In dangling bond (backed by two P and one O) with added OH near the interface of HfO2 on In-terminated InP(001), in InP, 1.0 Å from the lower cation-terminated InP(001)/HfO₂ interface (no. 2) / HISS (remark: one site in one model; the site was built around H, so may be tight; a lower structure may be missing; the passivant also bonds to other atoms; its depth differs with its charge; not checked against measurements) / binding energy (positive if bound) relative to a free OH radical, Fermi level at the VBM of InP 1.59 eV / E_bind (gas-phase OH radical reference, >0 = bound), EF at midgap of InP 2.44 eV / binding energy of OH (positive for bound) referenced to the free OH radical, EF at the conduction-band minimum of InP 3.29 eV
a Ga dangling bond (backed by three N) with added OH near the interface of SiO2 on the polar faces of GaN, 0.7 Å into the GaN from interface 1, the Ga face, (0001), of GaN against SiO2 / HISS (remark: one site in one model; the site was built around H, so may be tight; a lower structure may be missing; its depth differs with its charge; not checked against measurements) / free-radical OH binding energy (positive for binding), total charge +1 unchanged 0.84 eV
C dangling bond (backed by three Si) with added OH near the interface of Al2O3 on 4H-SiC(0001), 1.1 Å deep in 4H-SiC, interface 2, C-face (0001̄) 4H-SiC/Al₂O₃ / HISS (remark: one site in one model; the site was built around H, so may be tight; a lower structure may be missing; the passivant also bonds to other atoms; its depth differs with its charge; not checked against measurements) / free-radical OH binding energy (positive for binding), total charge 0 unchanged 2.81 eV / binding energy (positive if bound) relative to a free OH radical (Fermi level at mid-gap of 4H-SiC) 2.68 eV / binding energy (positive if bound) relative to a free OH radical (Fermi level at the CBM of 4H-SiC) 0.84 eV
an N vacancy with added OH near the interface of Si3N4 on the polar faces of GaN, 1.4 Å into the GaN from interface 1, the Ga face, (0001), of GaN against Si3N4 / hybrid DFT (HSE06) (remark: one site in one model; the passivant doesn't stay bonded at the defect; not checked against measurements) / free-radical OH binding energy (positive for binding), total charge 0 unchanged 5.27 eV